Calculated properties

Task: estimate the DFT-r2SCAN result for AlMoO4 [Cmmm].
Answer: maximum atomic magnetic moment μ_max 0.31 Bohr magnetons, saturation magnetisation μ_0M_s 0.00 T and energy of the lowest non-ferromagnetic order relative to the ferromagnetic state -31 meV per magnetic atom

Task: estimate the DFT-r2SCAN result for TiCu2Au(0 0 1) [Pmmn].
Answer: work function Φ 4.5 eV